Calculated properties

Task: estimate the PBEsol on r2SCAN geometries result for a recoiling S atom in MoS2 (2H polytype, bonded to 3 Mo, 150-atom cell at 0 K, at r2SCAN+rVV10's lattice, kicked along [0.8 -1 0.2 -0.14], 60° from pointing at a bonded neighbour, on a line that passes 1.4 Å from the S atom 2.8 Å ahead, one trajectory after a recoil of 13.1 eV) (remark: not checked against measurements).
Answer: stored defect energy after relaxation 5.55 eV

Task: estimate the HSE06 on r2SCAN geometries result for a recoiling Te atom in antimony telluride (tetradymite structure, 3-fold coordinated by Sb, 140-atom supercell at 0 K, r2SCAN+rVV10 lattice constants, recoil ~3° from [0001] and 53° from a bond direction, impact parameter 2.3 Å with the Te atom 3.8 Å ahead, single trajectory at 11.9 eV recoil energy) (remark: not checked against measurements).
Answer: stored defect energy after relaxation 0.97 eV